DFT results

Q: What does AM05 give for Co-site Au (Au_{Co}) in CoAgRb2Cl6 (space group #225) (1 of 4 replaced) (remark: doubtful: the moment doesn't fit the electron count, so bands are partly filled on this k-mesh)?
A: The net spin magnetic moment per cell is 7.365 Bohr magnetons and the highest spin magnetic moment among all atomic sites is 2.117 Bohr magnetons.

Q: What does DFT (PBEsol) give for a neutral O interstitial defect (O_{i}) in Zr3Hf4N7 (space group #12) (cell size N_atoms = 42)?
A: The DOS near E_F (about ±0.4 eV) is 0.292 states/eV per atom.

Task: estimate the mBEEF result for the (001) facet of InNbTi2 (space group #63) (9.4 Å thick).
Answer: DOS near E_F (about ±0.2 eV) 1.260 states/eV per atom

Task: estimate the hybrid DFT (HSE06) result for a neutral vacant Sn site (Va_{Sn}) (next to 1 C) in Sn3Si3CGe5 (space group #8) (cell size N_atoms = 36).
Answer: DOS near E_F (about ±0.4 eV) 0.151 states/eV per atom

Q: What does DFT (PBEsol) give for the (110) facet of Y2MgF8 (space group #12) (11.0 Å thick) (remark: doubtful: the cell may not be fully relaxed)?
A: The computed E_g is 5.85 eV.

Task: estimate the DFT (r2SCAN) result for NiIrO4 (space group #13) (remark: doubtful).
Answer: formation energy -0.91 eV per atom

Q: What does HSE06+D3(BJ) give for a (11-20) film of MgHgI2 (about 8 Å thick (on the ordered crystal's own axes))?
A: The computed smallest valence-to-conduction band gap at the same k-point is 2.481 eV.

Q: What does v2-sregTM give for the (10-11) facet of AlMo2 (space group #164) (6.6 Å thick)?
A: The DOS near E_F (about ±0.2 eV) is 0.613 states/eV per atom.

Task: estimate the DFT (PBEsol) result for CaBiO3 (space group R3).
Answer: c13 64.15 GPa, c33 117.6 GPa, c44 48.44 GPa and ν_VRH 0.308

Q: What does hybrid DFT (HSE06) give for the (001) facet of Ag2Au5 (space group #15) (11.2 Å thick) (remark: doubtful: it includes the strain energy of another functional's geometry)?
A: The surface energy is 0.96 J/m2.

Task: estimate the DFT (r2SCAN) result for Sn4Nb3TaZr2Hf2 (space group #5).
Answer: volume per atom 21.1 Å³/atom

Q: What does MACE-MPA-0 (machine-learned potential) give for the (11-20) facet of MoVC (space group #156) (5.9 Å thick)?
A: The surface energy is 2.89 J/m2.

Q: What does DFT (PBEsol) give for a neutral Ca antisite on the Ba site (Ca_{Ba}) in Zn2CaBaGe2 (space group #164) (cell size N_atoms = 24)?
A: The DOS near E_F (about ±0.4 eV) is 0.266 states/eV per atom.

Q: What does MACE-MPA-0 (machine-learned potential) give for Fe2SN3 (space group #6) (remark: doubtful: it relaxed to a cell whose proportions differ from the given one's by over 8%)?
A: The volume per atom is 9.4 Å³/atom.

Task: estimate the SOGGA result for a neutral Sr vacancy in SrPd2Ga (space group P63/mmc) (32-atom cell, from the pure elements) (remark: doubtful: it includes the strain energy of another functional's geometry).
Answer: formation energy E_f 3.51 eV

Task: estimate the HSE06+D3(BJ) result for Nb-site Mo (Mo_{Nb}) in VNbO5 (space group #12) (1 of 6 replaced).
Answer: computed largest spacing between adjacent energy levels near the Fermi level 2.231 eV, computed HOMO-LUMO gap 1.494 eV, net spin magnetic moment per cell 1 Bohr magnetons and highest spin magnetic moment among all atomic sites 0.798 Bohr magnetons

Task: estimate the LAK result for the (110) surface of Cu2SiO3 (space group Cmc21) (14.0 Å film).
Answer: electron affinity χ 4.61 eV

Task: estimate the DFT (PBEsol) result for the (110) facet of Al4PdY5 (space group #123) (7.5 Å thick).
Answer: work function Φ 3.68 eV

Task: estimate the hybrid DFT (HSE06) result for a (100) film of SrAl2Te4 (about 12 Å thick (on the ordered crystal's own axes), with Se for the outermost Te).
Answer: ionization energy 5.89 eV

Task: estimate the r²SCAN+D3(BJ) result for a neutral vacant Sn site (Va_{Sn}) (site 2 of 2) in Sn3Zr2S10 (space group #164) (cell size N_atoms = 45).
Answer: average outward relaxation of the first-neighbor shell around the defect -0.230 Å and maximum change in position of a host atom 1.922 Å

Q: What does DFT (PBEsol) give for Al8Rh2Fe (space group #71) (remark: not the ground state)?
A: The lowest zone-center optical phonon frequency (negative if imaginary) is 58.52 1/cm.

Task: estimate the r²SCAN+D3(BJ) result for Si-site As (As_{Si}) in Sn3Zr5Si (space group #193) (1 of 4 replaced).
Answer: DOS near E_F (about ±0.4 eV) 0.519 states/eV per atom

Q: What does SG4 give for the (100) facet of NiHfGe (space group #62) (6.4 Å thick)?
A: The DOS near E_F (about ±0.2 eV) is 0.629 states/eV per atom.

Q: What does SCAN give for Ni-site Co (Co_{Ni}) (6-fold site) in Al3AgNi2 (space group #156) (1 of 8 replaced) (remark: doubtful: it includes the strain energy of another functional's geometry)?
A: The substitution energy is 0.46 eV.

Q: What does DFT (r2SCAN) give for a neutral O interstitial in Sc4InAlN6 (space group P2/m) (24-atom cell)?
A: The maximum change in position of a host atom is 0.549 Å.

Task: estimate the DFT (r2SCAN) result for the (010) facet of SnZrCa2S6 (space group #14) (10.5 Å thick) (remark: doubtful: it includes the strain energy of another functional's geometry).
Answer: surface energy 0.60 J/m2

Task: estimate the hybrid DFT (HSE06) result for Ga2Mo2Hf (space group #127) (remark: doubtful: it includes the strain energy of another functional's geometry).
Answer: formation energy -0.29 eV per atom

Task: estimate the DFT (r2SCAN) result for the (100) facet of Pd2W (space group #71) (4.1 Å thick).
Answer: work function Φ 4.78 eV

Q: What does DFT (r2SCAN) give for KAt (space group Fm-3m)?
A: The volume per atom is 48.2 Å³/atom.

Task: estimate the DFT (r2SCAN) result for Bi-site Pb (Pb_{Bi}) in BiNi2ZrSc4 (space group #69) (1 of 4 replaced).
Answer: cell parameter a 9.829 Å, b lattice parameter 9.835 Å, c 13.55 Å, average of the 10 shortest interatomic distances from the doping site 3.110 Å and relative change in mean atomic volume -0.031 %

Q: What does PET-OMat-S (machine-learned potential) give for a neutral vacant Ni site (Va_{Ni}) (site 2 of 3) in Ni3La2P4 (space group #115) (36-atom supercell, elemental reference states)?
A: The formation energy E_f is 0.97 eV.

Task: estimate the hybrid DFT (HSE06) result for the (0001) surface of TaCo3 (space group P63/mmc) (4.1 Å film).
Answer: work function Φ 4.60 eV